Task: estimate the binary-encounter-Bethe (BEB) theory on G0W0 levels//ωB97X-D3(BJ) result for gaseous SnCl2(OMe) (name: dichloro(methoxo)tin) (remark: not checked against measurements).
Answer: Maxwellian-averaged ionization rate coefficient at an electron temperature of 2 eV 3.3e-16 m³/s, Maxwellian-averaged ionization rate coefficient at an electron temperature of 3 eV 3e-15 m³/s, Maxwellian-averaged ionization rate coefficient at an electron temperature of 5 eV 2.1e-14 m³/s and Maxwellian-averaged ionization rate coefficient at an electron temperature of 10 eV 1.1e-13 m³/s

Task: estimate the binary-encounter-Bethe (BEB) theory on G0W0 levels//ωB97X-D3(BJ) result for gaseous WBr5 (name: tungsten pentabromide) (remark: not checked against measurements).
Answer: Maxwellian-averaged ionization rate coefficient at an electron temperature of 2 eV 1e-15 m³/s, Maxwellian-averaged ionization rate coefficient at an electron temperature of 3 eV 8e-15 m³/s, Maxwellian-averaged ionization rate coefficient at an electron temperature of 5 eV 4.8e-14 m³/s and Maxwellian-averaged ionization rate coefficient at an electron temperature of 10 eV 2.2e-13 m³/s

Q: What does binary-encounter-Bethe (BEB) theory on Hartree-Fock orbitals with an ωB97M-V threshold give for gaseous WMe3 (name: trimethyltungsten) (remark: not checked against measurements)?
A: The Maxwellian-averaged ionization rate coefficient at an electron temperature of 2 eV is 9.3e-16 m³/s and the Maxwellian-averaged ionization rate coefficient at an electron temperature of 3 eV is 5.3e-15 m³/s.

Q: What does binary-encounter-Bethe (BEB) theory on G0W0 levels//ωB97X-D3(BJ) give for gaseous Co(CO)2(NO)(NH3) (name: amminedicarbonyl(nitrosyl)cobalt) (remark: not checked against measurements; spin-contaminated)?
A: The Maxwellian-averaged ionization rate coefficient at an electron temperature of 2 eV is 7.4e-16 m³/s, the Maxwellian-averaged ionization rate coefficient at an electron temperature of 3 eV is 4.2e-15 m³/s, the Maxwellian-averaged ionization rate coefficient at an electron temperature of 5 eV is 2.2e-14 m³/s and the Maxwellian-averaged ionization rate coefficient at an electron temperature of 10 eV is 1.1e-13 m³/s.